Q: What does DD-RSH-CAM give for the point defect Clᵢ in BiSbTe₃ in P2/m (alloy with ordered site occupancies)?
A: The minimum Cl–Te interatomic distance in charge state +1 is 2.68 Å and the minimum Cl–Bi interatomic distance in charge state -1 is 2.96 Å.